DFT results

tetragonal EuAg2GaGe [I4mm, #107]
functional: DFT-HSE06
remark: without LO-TO splitting
maximum zone-center phonon frequency (no LO-TO splitting): 216 1/cm

monoclinic SrBa2PbTeSe3 [Pm, #6]
functional: optB88-vdW
volume per atom: 35.7 Å³/atom

monoclinic Ca2HfZrSbP3 [Pm, #6], (001) plane strained biaxially by +0.5%
functional: DFT-PBEsol
remark: without LO-TO splitting
maximum zone-center phonon frequency (no LO-TO splitting): 316 1/cm

HfSe [I41md], on the lattice of HfS
functional: optB86b-vdW
remark: without LO-TO splitting
maximum zone-center phonon frequency (no LO-TO splitting): 279 1/cm

hexagonal Pd2AsTe [P-6m2, #187]
functional: mBEEF
formation energy: -0.42 eV per atom

tetragonal Ca2AuSb [I4/mmm, #139]
functional: PET-OMAD-S (machine-learned potential)
maximum zone-centre vibrational frequency of the computational cell: 219.1 1/cm

pyrite-type SiN2, +1% [111] uniaxial strain
functional: GFN1-xTB (tight binding)
strain energy Es: 1.487 meV/atom
uniaxial stress (tension positive): 6.163 GPa

LiNbO3-type ZnTiO3 [R3c]
functional: DFT-PBEsol
static dielectric constant ε0: 37.3
experimental value: ZnTiO3 (R-3): static permittivity 19 (ceramic, at 10 GHz)

cubic AlTe [Fm-3m, #225], [001] axis strained by +1.5%, remaining dimensions unchanged
functional: PET-OMAD-S (machine-learned potential)
strain energy Es: 1.784 meV/atom
uniaxial stress (tension positive): 1.497 GPa

Mn2As5P3 [P1]
functional: MS0
electron effective mass m*: 0.74 mₑ

cubic BaLa2O4 [Fd-3m, #227]
functional: r2SCAN+D3(BJ)-ATM
calculated E_gap: 3.97 eV

tetragonal Ti3NiRh2 [P4/mmm, #123]
functional: DFT-r2SCAN
volume per atom: 14.3 Å³/atom